{"formula": "GaAuO2", "sg": "P63/mmc, #194", "case": "neutral Va_Ga center, 32-atom cell", "xc": "PBE", "average outward relaxation of the first-neighbor shell around the defect [Å]": 0.111, "largest displacement of a host atom [Å]": 0.112}
{"formula": "HgZnFe6C2", "sg": "Fm-3m, #225", "xc": "PBE", "calculated Eg [eV]": 0.00}
{"formula": "Fe4Co", "sg": "R-3m", "case": "(10-11) surface, 6.2 Å film", "xc": "PBEsol", "remark": "doubtful", "mean nearest-neighbour distance [Å]": 2.308, "height difference between the highest and lowest nuclei in the film [Å]": 5.440, "smallest interatomic separation [Å]": 2.261}
{"formula": "Nb2CN", "sg": "P-6m2, #187", "case": "B_C center, 1 in 12", "xc": "LDA", "electronic density of states near the Fermi level (within about 0.4 eV) [states/eV per atom]": 0.508}
{"formula": "BP (boron phosphide)", "sg": "P-6m2, #187", "case": "neutral B_P center (site 2 of 2), 36-atom cell, P-rich", "xc": "PBE", "remark": "doubtful: it includes the strain energy of another functional's geometry", "formation enthalpy [eV]": 2.34}
{"formula": "BiSbSe2Te", "sg": "R3m, #160", "case": "atomically thin sheet, 1 layer", "xc": "r2SCAN+D3(BJ)", "energy of cleavage [J/m²]": 0.33}
{"formula": "SnCuAg2", "sg": "P21/m, #11", "xc": "MACE-MPA-0 (machine-learned potential)", "E_f [eV/atom]": 0.03}
{"formula": "Al5Co2", "sg": "P63/mmc, #194", "case": "neutral Va_Al center (next to 6 Al and 6 Co), 28-atom cell", "xc": "PBEsol", "average outward relaxation of the first-neighbor shell around the defect [Å]": -0.066, "largest displacement of a host atom [Å]": 0.186}
{"formula": "GeSi2N4", "sg": "Pm, #6", "case": "C_N center (site 4 of 8), 1 in 16", "xc": "PBE", "total magnetic moment per cell [μ_B]": 1, "largest local magnetic moment (spin contribution) [μ_B]": 0.365}
{"formula": "AlGa2SbAs2 (11-20) surface", "sg": "P3m1, #156", "case": "4.1 Å film", "xc": "PBEsol", "E_vac − E_CBM [eV]": 3.74}
{"formula": "GeSSe", "case": "neutral Va_S center in a sheet, 36-atom cell", "xc": "PBE", "remark": "doubtful", "total magnetic moment per cell [μ_B]": 0.393, "largest local magnetic moment (spin contribution) [μ_B]": 0.008}
{"formula": "RuCuAl2", "sg": "P4/mmm", "case": "(110) surface, 8.5 Å film", "xc": "PBE", "remark": "doubtful", "density of states at the Fermi level [states/eV per atom]": 0.349}
{"formula": "CaH2O2", "sg": "P-3m1", "case": "sheet, 3 layers", "xc": "PBE0@PBE", "ionization potential (IP) [eV]": 6.60}
{"formula": "Sb2S3 (antimony sulfide)", "case": "atomically thin sheet", "xc": "PBE+D3", "calculated Eg [eV]": 0.72}
{"formula": "Fe2Co2Ni", "sg": "Imm2", "xc": "PBEsol", "electronic density of states near the Fermi level (within about 0.4 eV) [states/eV per atom]": 1.071, "spin polarisation in the vicinity of the Fermi level [%]": -55.31, "largest local magnetic moment (spin contribution) [μ_B]": 2.624}
{"formula": "TiGe2 (titanium digermanide)", "sg": "Immm, #71", "case": "(010) surface plane, 7.0 Å film", "xc": "optB86b-vdW", "WF [eV]": 4.40}